Simulation summary

fluorinated m-HfO2(-111) slab with 18.3 F atoms per nm² of surface, surface Hf atom (bonded to 4 O and 4 F; 2.4 Å below the adsorbate-free surface's top heavy atom) beside reacted AlMe3 (split into CH3Al (on F) and C2H6 (with no bond to the surface)), coverage 0.76 per nm²
functional: r2SCAN on r2SCAN+rVV10 geometries
remark: the surface is metastable, as it has a lower form; other products may be lower; less sure, as electrons probably drifted into a level that the hole pulls down
Q_Bader of Hf (final state, incl. core-hole charge): 2.22 e

cubic rocksalt (B1) Al0.75Sc0.25N with calcium and zirconium substituting 4.17% and 4.17% of the cations, respectively, stress-free, one quasi-random Al32Sc12Zr2Ca2N48 cell
functional: r2SCAN+rVV10
remark: the same calculation in HSE06 missed its lab check
calculated energy gap (counting any defect levels): 1.59 eV